[DFT (r2SCAN)] HfWO₅ (P1): volume = 14 Å³ per atom